According to HSE06, tin replacing bismuth in Bi2O2(SeO4) in Ccce (remark: further charges may be stable) has a transition level above valence band (+1/-1) of 2.14 eV and a transition level below conduction band (+1/-1) of 1.39 eV. According to HSE06, As vacancy in anorpiment (As2S3) in P-1 (site 2i at 0.06 0.14 0.33) has a transition level above valence band (+1/0) of 0.82 eV, a transition level below conduction band (+1/0) of 1.82 eV, a transition level above valence band (0/-1) of 1.12 eV, a transition level below conduction band (0/-1) of 1.51 eV, a transition level above valence band (-1/-3) of 2.37 eV and a transition level below conduction band (-1/-3) of 0.26 eV. At the r2SCAN level, the (10-1) surface plane of BaSi2O5 (barium disilicate) in C2/c (terminated by O (out of SiO), with Ba, a half-occupied layer of O, Si (out of SiO) and O beneath, from the bulk band edges) shows an electron affinity of 0.3 eV. At the HSE06 level, O on As's site next to Zn on Ga's site in zinc-blende GaAs in F-43m shows a binding energy (positive if they attract) (Fermi level at the valence band's top) of 0.78 eV, a binding energy (positive if they attract) (Fermi level at mid-gap) of 0.78 eV and a binding energy (positive if they attract) (between neutral defects) of 1.82 eV. At the r2SCAN with HSE06 band edges level, magnesium replacing aluminum in Ca3AlP3 in Pnma (remark: further charges may be stable) shows a unpaired electrons (charge 0) of 1 and a unpaired electrons (charge -1) of 0.00. According to PBE0, magnesium replacing aluminum neighboring a missing oxygen atom in θ-aluminum oxide in C2/m has a binding energy (positive if they attract) (Mg_Al(-1) + v_O(+2) → Mg_Al–v_O(+1)) of 1.30 eV and a binding energy (positive if they attract) (Mg_Al(-1) + v_O(0) → Mg_Al–v_O(-1)) of 0.39 eV. At the r2SCAN+rVV10 level, a (010)-oriented AuTe2Cl surface in Cmcm (Cl-terminated, with 2 Te beneath) shows an outer atoms move out from slab middle (Cl) of -0.35 Å. At the r2SCAN level, a neutral missing calcium atom in Ca3MoO6 in P21/c (4e (0.23, 0.06, 0.74), Ca-rich environment) shows a change of net moment of 0.0 μB.